First-principles data

formula, symmetry, theory, result
CsBaHgBr5, C2/c, r2SCAN+rVV10, theoretical Eg 3.00 eV
Cs2ZnSe2, "Ibam, #72", r2SCAN+rVV10, theoretical Eg 2.76 eV
Co3Ga, "Immm, #71", r2SCAN, plasma frequency 6.48 eV; root mean square (RMS) electron velocity on the Fermi surface 5.60 ×10⁵ m/s; λ × ρ0 8.26 ×10⁻¹⁶ Ω m²; lowest plasma frequency ωp 6.10 eV; plasma frequency along the direction where it is highest 6.69 eV; electrical resistivity times electron mean free path (ρ·λ) for transport along the best axis 7.21 ×10⁻¹⁶ Ω m²
Ti4NbMn5, "P4/mmm, #123", r2SCAN, local magnetic moment on Nb -0.23 μ_B